DFT results

[HSE] ordered GeSe₀.₅Te₀.₅ (R3m), +3% biaxial strain in the (0001) plane: theoretical E_g = 0.94 eV
[GGA-PBEsol] NbNiGe (I4/mmm): density of states within about 0.2 eV of the Fermi energy = 0.694 states/eV per atom, G_H = 98.80 GPa, modulus of elasticity (Hill average) = 255.2 GPa, elastic tensor component C11 = 295.1 GPa, elastic tensor component C12 = 162.9 GPa, elastic tensor component C13 = 138.5 GPa